First-principles data

1. RuO4 adsorbed on bare Al(111), coverage 0.91 per nm², intact: r²SCAN+rVV10 (remark: at best metastable, as a reacted form is lower in r2SCAN+rVV10) shortest bond from adsorbate O to surface Al 1.74 Å, largest adsorption-induced change in Ru-O bond length 0.192 Å
2. Mo(CO)6 on clean AlN(10-10), associative (non-dissociative) adsorption at 1.08 nm⁻²: r²SCAN+rVV10 (remark: a bond of the surface opens) shortest bond from adsorbate O to surface Al 1.77 Å, shortest bond from adsorbate C to surface N 1.35 Å, largest adsorption-induced change in C-O bond length 0.185 Å, largest adsorption-induced change in Mo-C bond length 0.170 Å